{"formula": "a-Si:H with 10 at.% H (H12Si108 model)", "case": "reaction Si-H + CH3OH → Si-OCH3 + H2 of one molecule with one Si-H bond, at one 1.5 Å bond picked as typical, with the attacked Si bonded to H at 1.50, Si at 2.38, Si at 2.39 and Si at 2.41 Å, and the leaving H to 1 Si, at the transition state", "xc": "r2SCAN+rVV10", "remark": "a learned potential made the glass", "partial charge of the attacked silicon from Bader analysis [e]": 0.86, "AIM charge on the departing hydrogen atom [e]": -0.52, "net Bader charge on the reacting molecule's O [e]": -1.32, "q_Bader(transferred H) [e]": 0.47}
{"formula": "second transition state in the aqueous cleavage of the In-O bond of In(OH)2(H2O)-OGa(OH)2(H2O) (a cluster model of an oxide of In, Ga, Zn or Sn, such as IGZO or ITO) by HF with H3O⁺", "case": "3 further explicit waters, etchant at 1 mol/L, its parts already together, a path on which the metal first binds the new group; at this point: In-O breaks", "xc": "ωB97M-V/SMD//B3LYP-D4", "Wiberg bond index of the In–O bond to the leaving group": 0.13}
{"formula": "the reaction Al(C2H5)3* → Al(C2H5)2* + C2H5* on Al-terminated Al3Ta(110) precovered with 17.2 Al per nm²", "case": "1.4 nm² cell", "xc": "rev-vdW-DF2", "remark": "this method missed its lab check on clean surfaces' barriers; the surface itself rearranges", "forward activation barrier from the adsorbed reactant [eV]": 0.22, "energy of the activated complex relative to the reactant in the gas phase [eV]": -0.74}
{"formula": "gaseous Pt(CO)3(SMe2)", "case": "name: tricarbonyl(dimethyl sulfide)platinum", "xc": "binary-encounter-Bethe (BEB) theory on Hartree-Fock orbitals with an ωB97M-V threshold", "remark": "not checked against measurements", "electron-impact ionization rate constant (Maxwellian EEDF, Te = 2 eV) [m³/s]": 7.3e-16, "electron-impact ionization rate constant (Maxwellian EEDF, Te = 3 eV) [m³/s]": 4.8e-15, "electron-impact ionization rate constant (Maxwellian EEDF, Te = 5 eV) [m³/s]": 2.8e-14, "electron-impact ionization rate constant (Maxwellian EEDF, Te = 10 eV) [m³/s]": 1.4e-13}
{"formula": "Si0.5Ge0.5(100)-(2×1), with one Cl on each dimer atom", "case": "etch step (*Ge)SiCl3 + Cl(g) → *Ge• + SiCl4(g) (Cl• breaking the last Si-Ge back bond, from the Si side; once the site has reacted with 2 Cl2), at a site where one Si atom starts bonded to Cl at 2.07, Cl at 2.07, Cl at 2.09, Cl at 2.68, Ge at 2.55 Å, 1.22 nm² cell", "xc": "transition-state theory on HSE06-D3(BJ)//r2SCAN+rVV10", "remark": "this method missed its lab check on barriers; includes the strain of a crowded layer; one random arrangement of the alloy; semilocal DFT tends to lower or remove radicals' barriers; without the halogen atom's spin-orbit coupling", "log10(rate/s⁻¹) per free site, from the gas at 1 Torr and 25 °C": 0.1, "log10(rate/s⁻¹) per free site, from the gas at 1 Torr and 250 °C": 1.9, "log10(rate/s⁻¹) per free site, from the gas at 1 Torr and 600 °C": 2.9}
{"formula": "Ge adatom on Ti(0001)", "xc": "transition-state theory on r2SCAN+rVV10", "remark": "this method missed its lab check on barriers; the prefactor is assumed, and may be tenfold off; only a scale, as the barrier is under 3 kT", "Γ_hop per path in the easiest direction at 25 °C [s⁻¹]": 4.1e+11, "Γ_hop per path in the easiest direction at 100 °C [s⁻¹]": 8.8e+11, "Γ_hop per path in the easiest direction at 250 °C [s⁻¹]": 2.3e+12, "Γ_hop per path in the easiest direction at 400 °C [s⁻¹]": 4.2e+12}
{"formula": "otherwise H-covered Si(001) (2 × 1), top layer Ge", "case": "band of the antisymmetric Ge-Si stretch of SiH2 bonded to two Ge (one mode per cell) at the reacting site before the step SiH2* → Si* + H2(g) (bridging the two atoms of one dimer (Ge and Ge)), 2.4 nm² cell", "xc": "DFT (PBEsol)", "remark": "less sure, as it couples to atoms that were held", "wave number (harmonic) [cm⁻¹]": 312}
{"formula": "hydroxylated (101) face of α-cristobalite SiO2 with 4.9 OH nm⁻² present as single silanols", "case": "band of the antisymmetric C-H stretch of CH3 bonded to N (the higher in wavenumber of 2 such; 6 modes per cell) at the reacting site after the step B-O-H* + Hf(NMe2)4 → B-O-Hf(NMe2)3* + HNMe2 (earlier: BCl3 binds at O-H and loses Cl as HCl, then H2O replaces the grafted group's Cl with OH, releasing HCl (twice)), 1.6 nm² cell", "xc": "r2SCAN+rVV10", "remark": "such values missed their lab check in r2SCAN+rVV10; the product may have lower forms", "harmonic frequency ω of the band's lowest-frequency mode [cm⁻¹]": 3047, "ω_harm (highest mode of the band) [cm⁻¹]": 3097}
{"formula": "tantalum hemicarbide", "sg": "P-3m1, trigonal", "case": "Sn dissolved, rich limits set by the pure elements or spontaneous vacancies, ignoring other compounds", "xc": "r2SCAN meta-GGA", "remark": "this method missed its lab check", "equilibrium Ea for Ta-vacancy-assisted diffusion from the ground-state site, Ta-rich [eV]": 8.53, "equilibrium Ea for Ta-vacancy-assisted diffusion from the ground-state site, C-rich [eV]": 7.43}
{"formula": "Ga3AlP4", "sg": "P-43m", "case": "Pt on Ga's site, an ordered alloy", "xc": "r2SCAN with HSE06 band edges", "remark": "a charge may not be stable", "highest stable defect charge state [e]": 2, "lowest stable net charge [e]": -3}
{"formula": "β-Si3N4(0001) with 6.0 NH2 and 6.0 NH per nm²", "case": "reaction N-SiH2(NHtBu)* + H → N-SiH2* + tBuNH2 (ligand's removal by a hydrogen atom; following N-H* + SiH2(NHtBu)2 → N-SiH2(NHtBu)* + tBuNH2; the grafted Si is bonded to one NH of the surface), 1.50 nm² cell", "xc": "r2SCAN+rVV10", "remark": "the saddle covers only part of the step; charges from the smooth valence density", "q_Bader(reacting Si) at the TS [e]": 2.85, "q_Bader(reacting N) at the TS [e]": -1.43, "q_Bader(reacting H) at the TS [e]": -0.10}
{"formula": "FSG (SiOF) with 7 at.% F (modeled as Si36F8O68)", "case": "reaction Si-O + H2S → Si-SH + H-O of one molecule with one Si-O bond, at one 1.63 Å bond picked for a low transition state, with the attacked Si bonded to 4 O, and the leaving O to 2 Si at an angle of 132° to the bond", "xc": "r2SCAN+rVV10", "remark": "this method missed its lab check on reaction energies; the glass is a bond-switching model", "Gibbs free energy of reaction at 25 °C with each gas at 1 bar [eV]": 1.70, "Gibbs free energy of reaction at 400 °C with each gas at 1 bar [eV]": 2.30, "Gibbs free energy of reaction at 900 °C with each gas at 1 bar [eV]": 3.06}